Computed values

Task: estimate the r²SCAN result for CaBi2O6 in P-31m (+1% biaxial strain in the (10-10) plane, other dimensions held).
Answer: average electron effective mass 0.37 m₀

Task: estimate the HSE06+D3 result for C4H10F4SiS2 in #14 (on the lattice of C4H10F4GeS2).
Answer: average electron effective mass 1.41 m₀

Task: estimate the rVV10 result for C4Br4S3 in #2 (at 3 GPa).
Answer: average electron effective mass 1.29 m₀

Q: What does HSE06+D3 give for Ga5Al3Se7S in P3m1 (at 2 GPa)?
A: The average electron effective mass is 0.52 m₀.

Task: estimate the r²SCAN result for CdKPS4 in #82.
Answer: average electron effective mass 0.65 m₀

Task: estimate the AM05 result for LiNbO3-type TiMgO3 in #161 (-1% biaxial strain in the (0001) plane).
Answer: average electron effective mass 1.81 m₀

Task: estimate the HSE06 result for BeNaKGeCl6 in #146 (remark: doubtful).
Answer: average electron effective mass 1.62 m₀

Task: estimate the PBEsol+D3 result for ordered Mg0.5Cd0.5S0.75Se0.25 in #160 (on the lattice of Mg2Zn2S3Se).
Answer: average electron effective mass 0.18 m₀